## InGaO₃ (112̄0) on a MgO (100) substrate
r²SCAN+rVV10 results
work per unit area to separate the interface into two free surfaces: 1.05 J/m^2
shortest nearest-neighbour distance across the interface: 2.19 angstrom
potential step due to the interface dipole: 0.681 eV

## CsCl (110) on a BaS₃ (001) substrate
r²SCAN+rVV10 results
work per unit area to separate the interface into two free surfaces: 0.165 J/m^2
shortest nearest-neighbour distance across the interface: 3.52 angstrom
potential step due to the interface dipole: -0.210 eV

## ZrNi₃ (101̄0) on a SrCN₂ (011̄2) substrate
r²SCAN+rVV10 results
remark: this method failed a lab check: work of separation
work per unit area to separate the interface into two free surfaces: 1.28 J/m^2

## Re (0001) on a Ba₃P₂O₈ (0001) substrate
r²SCAN+rVV10 results
remark: this method failed a lab check: work of separation
work per unit area to separate the interface into two free surfaces: 0.713 J/m^2

## P42/mnm IrO2(110) on Pm-3m SrTiO3(100), fit 2
r²SCAN+rVV10 results
remark: this method failed a lab check: work of separation
work per unit area to separate the interface into two free surfaces: 2.05 J/m^2

## LaCd (110) on a CdTe (110) substrate
r²SCAN+rVV10 results
remark: this method failed a lab check: work of separation
work per unit area to separate the interface into two free surfaces: 1.25 J/m^2

## Cu₂CdSnTe₄ (001) on a Ba₄Ta₂O₉ (101̄2) substrate
r²SCAN+rVV10 results
work per unit area to separate the interface into two free surfaces: 0.539 J/m^2
shortest nearest-neighbour distance across the interface: 1.91 angstrom
potential step due to the interface dipole: 1.59 eV

## Te₂O₅ (001) on a CaMg₂Sb₂ (0001) substrate
r²SCAN+rVV10 results
work per unit area to separate the interface into two free surfaces: 0.836 J/m^2
shortest nearest-neighbour distance across the interface: 1.94 angstrom
potential step due to the interface dipole: 1.09 eV